First-principles data

[HSE06 ΔSCF on r2SCAN geometries] amorphous InGaZnO_x (In/Ga/Zn molar ratio 2/3/1), O atom (neighbours Ga at 1.95 Å (which has 5 O), In at 2.18 Å (6 O), In at 2.18 Å (6 O), In at 2.32 Å (5 O)), defect-free, quenched sample 4 (remark: not checked against measurements; a learned potential made the glass): core-level O 1s binding-energy shift (relative to its element's mean in the defect-free film) = -0.52 eV
[LAK ΔSCF on r2SCAN geometries] amorphous In-Ga-Zn oxide (In:Ga:Zn = 1:1:4), O atom (of those within 4 Å) whose 1s level changes most at interstitial H (charge -1) (remark: not checked against measurements; a learned potential made the glass; without the cell's charged background, about 0.2 eV higher per unit of positive charge; some sites include a lasting rearrangement of the glass; most sites probably have a lower form): core-level O 1s binding-energy shift (relative to its element's mean in the defect-free film, mean over 24 sites) = -0.39 eV, core-level O 1s binding-energy shift (relative to its element's mean in the defect-free film, lowest of 24 sites) = -1.23 eV, core-level O 1s binding-energy shift (relative to its element's mean in the defect-free film, highest of 24 sites) = 0.86 eV, core-level O 1s binding-energy shift (relative to its element's mean in the defect-free film, mean over the 3 sites where it's bonded to 1 Ga and 3 Zn) = 0.10 eV, core-level O 1s binding-energy shift (relative to its element's mean in the defect-free film, mean over the 3 sites where it's bonded to 1 In, 1 Ga and 1 Zn) = -0.18 eV
[r2SCAN ΔSCF] amorphous indium zinc oxide with an atomic In:Zn ratio of 5:1, O atom (neighbours Zn at 1.98 Å (which has 4 O), In at 2.22 Å (5 O), In at 2.27 Å (6 O), In at 2.29 Å (5 O); 2.83 Å from the defect) at interstitial H (charge -1; as H on metal; nearest metals In at 1.7 Å, In at 2.5 Å, In at 3.1 Å, In at 3.3 Å and In at 3.4 Å) (remark: not checked against measurements; a learned potential made the glass; usually not the lowest form at this charge; includes a lasting rearrangement of the glass; without the cell's charged background, about 0.2 eV higher per unit of positive charge): core-level O 1s binding-energy shift (relative to its element's mean in the defect-free film) = -0.01 eV
[r2SCAN ΔSCF on HSE06 geometries] non-crystalline Al2O3 layer over a non-crystalline InGaZn4O7 underlayer, O atom (bonded to 1 Al at 1.81 Å, 1 Ga at 1.92 Å and 2 Zn at 1.96 to 2.26 Å; 2.8 Å from the defect's centre; 0.3 Å into the amorphous Al2O3 from the interface) at an O vacancy with added N (charge -1; 0.9 Å into the amorphous InGaZn4O7 from the interface) in a stack (remark: atoms' shifts narrowly missed their lab check; one small model of the interface): core-level O 1s binding-energy shift (relative to the same atom without the defect) = -0.92 eV
[r2SCAN ΔSCF] amorphous InGaZnO_x (In/Ga/Zn molar ratio 1/2/1), O atom (neighbours Ga at 1.80 Å (which has 4 O), Ga at 1.83 Å (4 O), Zn at 1.94 Å (4 O)), defect-free, quenched sample 5 (remark: not checked against measurements; a learned potential made the glass): core-level O 1s binding-energy shift (relative to its element's mean in the defect-free film) = 0.22 eV
[PBEsol ΔSCF on HSE06 geometries] non-crystalline HfO2 layer over a non-crystalline In3GaZn2O8 underlayer, O atom (bonded to 2 Hf at 1.97 to 2.03 Å and 1 Zn at 2.16 Å; 5.2 Å from the defect's centre; 1.3 Å into the amorphous HfO2 from the interface) at an O vacancy with added 2 H (charge +2; 0.4 Å into the amorphous In3GaZn2O8 from the interface) in a stack (remark: atoms' shifts narrowly missed their lab check; one small model of the interface): core-level O 1s binding-energy shift (relative to the mean line inside the amorphous HfO2 without the defect) = -0.28 eV, initial-state part of the O 1s shift (relative to the mean line inside the amorphous HfO2 without the defect) = -0.17 eV, final-state (screening) part of the O 1s shift (relative to the mean line inside the amorphous HfO2 without the defect) = -0.11 eV
[r2SCAN ΔSCF] non-crystalline Ga2O3, O atom (neighbours Ga at 1.84 Å (which has 4 O), Ga at 1.96 Å (4 O), Ga at 2.08 Å (6 O); 2.44 Å from the defect) at interstitial H (charge -1; as H on metal; nearest metals Ga at 1.6 Å, Ga at 1.9 Å, Ga at 2.9 Å, Ga at 3.0 Å and Ga at 3.4 Å) (remark: not checked against measurements; a learned potential made the glass; usually not the lowest form at this charge; includes a lasting rearrangement of the glass; without the cell's charged background, about 0.2 eV higher per unit of positive charge): core-level O 1s binding-energy shift (relative to its element's mean in the defect-free film) = -0.88 eV
[HSE06 ΔSCF on r2SCAN geometries] amorphous indium gallium oxide with an atomic In:Ga ratio of 1:1, O atom (neighbours Ga at 1.83 Å (which has 4 O), Ga at 1.86 Å (5 O), Ga at 2.05 Å (5 O); H at 2.28 Å; 2.28 Å from the defect) at interstitial H (charge -1; as H on metal; nearest metals Ga at 1.5 Å, Ga at 1.7 Å, Ga at 2.9 Å, In at 3.0 Å and In at 3.3 Å) (remark: not checked against measurements; a learned potential made the glass; usually not the lowest form at this charge; without the cell's charged background, about 0.2 eV higher per unit of positive charge): core-level O 1s binding-energy shift (relative to its element's mean in the defect-free film) = 0.02 eV
[PBEsol ΔSCF on r2SCAN+rVV10 geometries] bare (0001) face of beta-Si3N4, O atom (bonded to C, and to Si of the surface; accepting an H bond from O) of intact adsorbed hexafluoroacetylacetone (enol), coverage 0.67 per nm² (remark: not checked against measurements; the surface is metastable, as it has a lower form; at best metastable, as a reacted form is lower): core-level O 1s binding-energy shift (relative to O bonded to C in gaseous Hhfac) = -0.72 eV
[HSE06 ΔSCF on r2SCAN geometries] amorphous Ga-Zn oxide (Ga:Zn = 1:2), O atom (of a hydroxyl; neighbours Ga at 1.87 Å (which has 4 O), Zn at 2.08 Å (4 O), Zn at 2.20 Å (4 O); H at 0.974 Å; 0.97 Å from the defect) at interstitial H (charge +1; as a hydroxyl; nearest metals Zn at 2.5 Å, Ga at 2.5 Å, Zn at 2.6 Å, Zn at 2.9 Å and Zn at 3.1 Å) (remark: a learned potential made the glass; without the cell's charged background, about 0.2 eV higher per unit of positive charge): core-level O 1s binding-energy shift (relative to its element's mean in the defect-free film) = 1.84 eV
[r2SCAN ΔSCF on HSE06 geometries] nitrided SiO2 on the polar faces of 4H-SiC, O atom (bonded to 2 Si at 1.61 to 1.62 Å with an angle of 136°; 2.2 Å from the defect's centre; 2.2 Å into the amorphous SiO2 from the interface at the C face (000-1) of 4H-SiC) at an O vacancy (charge 0; 3.4 Å into the amorphous SiO2 from the interface at the C face (000-1) of 4H-SiC) in a stack (remark: atoms' shifts narrowly missed their lab check; one small model of the interface): core-level O 1s binding-energy shift (relative to the mean line inside the amorphous SiO2 without the defect) = -0.36 eV
[PBEsol ΔSCF on r2SCAN+rVV10 geometries] clean α-Al2O3(0001) surface, O atom (bonded to C and Ti, and to Al of the surface; one of 3 alike) of intact adsorbed Ti(OMe)4, coverage 0.73 per nm² (remark: not checked against measurements): core-level O 1s binding-energy shift (relative to O bonded to C and Ti in gaseous Ti(OMe)4) = 0.58 eV